Computed values

monoclinic ZrO2 in P21/c, Ce on Zr's site | HSE (remark: not checked against measurements) | ZPL energy for hole capture by the -1 charge state: 3.57 eV | reorganisation energy λ for hole capture by a centre of charge -1: 1.02 eV | average phonon energy for hole capture in charge state -1: 76 meV | lower bound on the electron–phonon coupling strength (Huang–Rhys S) for hole capture at defect charge -1: 13.3 | classical barrier height Eb for nonradiative h⁺ capture at q = -1: 1.61 eV | emission peak energy for radiative hole capture in charge state -1: 2.56 eV